Simulation summary

* Ni2Te (P-3m1, no. 164): r2SCAN meta-GGA magnetic moment per atom 0.00 μB/atom
* K3IrO5 (C2/m, no. 12): r2SCAN meta-GGA magnetic moment per atom 0.00 μB/atom
* AlV(P2O7)2 (P2_1/c, no. 14): r2SCAN+rVV10 magnetic moment per atom 0.00 μB/atom
* Sc7RhO12 (C2/c, no. 15): HSE06 hybrid DFT magnetic moment per atom 0.00 μB/atom